Computed values

formula & symmetry & case & method & remark & energy change of the overall reaction per etched atom [eV] \\
\hline
crystalline HfF4 & C2/c & etch reaction HfF4(s) + CH3SH(g) → HfF3(SCH3)(g) + HF(g) & ωB97M-V//r²SCAN+rVV10 & only r2SCAN+rVV10 has a lab check's verdict & 3.72 \\
Cl-terminated (-111) surface of monoclinic HfO2 with 9.2 Cl atoms per nm² & - & reaction Hf* + 4 Cl* + 4 Hhfac(g) → Hf vacancy + Hf(hfac)4(g) + 4 HCl(g) at a top Hf atom (originally bonded to 4 O and 3 Cl), 1.31 nm² supercell & ωB97M-V//r²SCAN+rVV10 & r2SCAN+rVV10 missed its lab check on which materials etch; includes the strain of a crowded layer; may include a rearrangement of the surface & 0.04 \\
fluorinated α-Al2O3(0001) with 15.3×10¹⁴ F/cm² & - & reaction Al* + 3 F* + H2O(g) → Al vacancy + AlF2(OH)(g) + HF(g) at a top Al atom (originally bonded to 3 O and 3 F), 1.37 nm² supercell & rev-vdW-DF2//r²SCAN+rVV10 & r2SCAN+rVV10 missed its lab check on which materials etch & 4.44 \\
five-coordinate site of α-AlF3(01-12) & - & reaction Al* + 3 F* + 2 PMe3(g) → Al vacancy + AlF3(PMe3)2(g) at a top Al atom (originally bonded to 5 F), 1.92 nm² supercell & r²SCAN+rVV10 & not checked against measurements & 3.36 \\
HfF4(100) with one added HfF4 unit & - & reaction Hf* + 4 F* + 3 Sn(acac)2(g) → HfF(acac)3(g) + 3 SnF(acac)(g) at the added Hf atom (originally bonded to 6 F), 1.52 nm² cell & rev-vdW-DF2//r²SCAN+rVV10 & r2SCAN+rVV10 missed its lab check on which materials etch & 0.61 \\
(-111) face of β-ZrF4 & - & reaction Zr* + 4 F* + HNMe2(g) → Zr vacancy + ZrF3(NMe2)(g) + HF(g) at a top Zr atom (originally bonded to 6 F), 1.80 nm² supercell & rev-vdW-DF2//r²SCAN+rVV10 & r2SCAN+rVV10 missed its lab check on which materials etch & 3.11 \\
crystalline LaF3 & P-3c1 & etch reaction LaF3(s) + 2 C2H6(g) → LaF(C2H5)2(g) + 2 HF(g) & HSE06-D3(BJ)//r²SCAN+rVV10 & only r2SCAN+rVV10 has a lab check's verdict & 9.77 \\
sixfold-coordinated site on GaF3(01-12) & - & reaction Ga* + 3 F* + 3 SiCl4(g) → Ga vacancy + GaCl3(g) + 3 SiFCl3(g) at a top Ga atom (originally bonded to 6 F), 2.01 nm² supercell & rev-vdW-DF2//r²SCAN+rVV10 & r2SCAN+rVV10 missed its lab check on which materials etch & 1.07 \\
YF3(010) & - & reaction Y* + 3 F* + 2 SiH4(g) → Y vacancy + YH2F(g) + 2 SiH3F(g) at a top Y atom (originally bonded to 8 F), 1.66 nm² cell & rev-vdW-DF2//r²SCAN+rVV10 & r2SCAN+rVV10 missed its lab check on which materials etch & 8.23 \\
crystalline Ga2O3 & C2/m & etch reaction 1/2 Ga2O3(s) + 3 Htfac(g) → Ga(tfac)3(g) + 1.5 H2O(g) (tfac = trifluoroacetylacetonate) & r²SCAN+rVV10 & - & -0.21 \\
CuCl2(001) surface & - & reaction Cu* + 2 Cl* + Hhfac(g) → Cu vacancy + CuCl(hfac)(g) + HCl(g) at a top Cu atom (originally bonded to 4 Cl), 1.67 nm² supercell & rev-vdW-DF2//r²SCAN+rVV10 & r2SCAN+rVV10 missed its lab check on which materials etch; a lower magnetic state may exist; its electronic state is in doubt & 2.61 \\
bulk CoCl2 & R-3m & etch reaction CoCl2(s) + HNMe2(g) → CoCl(NMe2)(g) + HCl(g) & ωB97M-V//r²SCAN+rVV10 & only r2SCAN+rVV10 has a lab check's verdict & 3.46 \\